reaction of Si(OSiH$_3$)$_3$–OSiH$_3$ (model compound for SiO$_2$) with H$_3$PO$_4$ and the H$_3$O⁺ ion that cleaves the Si–O linkage in water, with 3 extra water molecules treated explicitly, 1 mol L⁻¹ preassembled etchant, via an associative pathway by PBE0-D3(BJ)/SMD//B3LYP-D4 (remark: this method missed its lab check) → Gibbs energy of the reactant complex relative to the separated reactants (25 °C) 34.9 kJ/mol, Gibbs energy of the first transition state relative to the separated reactants (Si-O forms and 2 H transfers, 25 °C) 74.9 kJ/mol, Gibbs energy of the intermediate relative to the separated reactants (adduct, 25 °C) 70.1 kJ/mol, Gibbs energy of the second transition state relative to the separated reactants (Si-O breaks, 25 °C) 83.1 kJ/mol, Gibbs energy of the product complex relative to the separated reactants (25 °C) 30.3 kJ/mol